{"compound": "intermetallic Mg₂YAu", "space_group": "Cmcm", "method": "DFT-r2SCAN", "density of states within about 0.2 eV of the Fermi level [states/eV per atom]": 0.578}
{"compound": "barium scandium iridium oxide (Ba₂ScIrO₆)", "space_group": "Fm-3m", "system": "neutral interstitial Sc (Scᵢ), 30-atom cell, chemical potentials of the pure elements", "method": "DFT-PBEsol", "formation energy [eV]": -1.52}
{"compound": "hafnium titanium indium carbide (Hf₂Ti₄In₂C)", "space_group": "I4/mmm", "system": "neutral Ti on the Hf site (Ti_Hf), 36 atoms/cell", "method": "HISS", "density of states within about 0.4 eV of the Fermi level [states/eV per atom]": 0.591}
{"compound": "RhInBi", "space_group": "F-43m", "system": "(110) surface, 11.4 Å film", "method": "r2SCAN+SOC", "work function [eV]": 4.35}
{"compound": "hafnium silicide (HfSi₂)", "space_group": "C2/c", "system": "Be on the Si site (Be_Si) (next to 4 Hf and 4 Si), 1 out of 20", "method": "DFT-PBEsol", "substitution energy [eV]": 0.51}
{"compound": "Mg4ZrAg5", "space_group": "P4/mmm", "system": "(110) surface, 9.0 Å film", "method": "DFT-PBEsol", "calculated band gap [eV]": 0.00}
{"compound": "zirconium titanium tin sulfide (ZrTi₂SnS₈)", "space_group": "P2/m", "system": "Nb on the Sn site (Nb_Sn), 1 out of 4", "method": "rVV10", "substitution energy [eV]": -2.39}
{"compound": "copper gallium tin oxide (CuGaSn₂O₆)", "space_group": "R3", "method": "DFT-r2SCAN", "volume [Å³ per atom]": 11.4}
{"compound": "La3Pd4", "space_group": "P21/m", "method": "N12", "density of states within about 0.4 eV of the Fermi level [states/eV per atom]": 0.690}
{"compound": "copper tin sulfide (Cu₂SnS₃)", "space_group": "Cmc2₁", "system": "(100)-oriented surface, film 17.0 angstroms in thickness", "method": "MS1", "calculated smallest direct gap [eV]": 0.257}
{"compound": "intermetallic W₂CoPt", "space_group": "I4/mmm", "method": "MACE-MPA-0 (machine-learned potential)", "bulk modulus [GPa]": 302}
{"compound": "radium calcium antimonide (RaCa₂Sb₂)", "space_group": "P-3m1", "method": "PET-MAD-S 1.6 (machine-learned potential)", "lowest optical phonon at the zone centre (negative if imaginary) [cm⁻¹]": 48.74}
{"compound": "intermetallic TiAu₂ (101) surface", "space_group": "I4/mmm", "system": "film 12.7 angstroms in thickness", "method": "HISS", "remark": "doubtful", "work function [eV]": 4.77}
{"compound": "intermetallic Pd₂ZnIn (110) surface", "space_group": "Fm-3m", "system": "film 11.1 angstroms in thickness", "method": "DFT-HSE06", "work function [eV]": 4.53}
{"compound": "intermetallic CoNiAl₃ (010) surface", "space_group": "Imm2", "system": "film 5.5 angstroms in thickness", "method": "DFT-PBEsol", "magnetic moment [μB per atom]": 0.15}
{"compound": "B2 CoGa", "system": "Be on the Co site (Be_Co), 1 out of 16", "method": "DFT-PBEsol", "density of states within about 0.4 eV of the Fermi level [states/eV per atom]": 0.603, "spin polarisation near the Fermi level [%]": 0.38, "net spin moment of the cell [μB]": 0.426, "largest spin moment on one atom [μB]": 0.158}